Simulation summary

Al2InN3 (space group Immm) by SevenNet-0+D3(BJ) (machine-learned potential) → V/N 10 Å3/atom
Al₂YLuO₆ (space group P4/mmm, no. 123) by MACE-MPA-0 (machine-learned potential) → V/N 10 Å3/atom